According to PBE0-D3(BJ)//ωB97X-D3(BJ), the gas-phase dissociative ionization e⁻ + Co(EtCp) → Co + EtCp⁺ + 2 e⁻ (remark: not checked against measurements; a ground state's spin is unsure) has a thermochemical threshold at 0 K of 10.51 eV.

According to r2SCAN-D4//ωB97X-D3(BJ), the gas-phase dissociative electron attachment e⁻ + CuCl(NCMe) → Cu(NCMe)⁻ (as loosely held pieces) + Cl (NCMe: acetonitrile) (remark: not checked against measurements) has a thermochemical threshold at 0 K of 4.13 eV.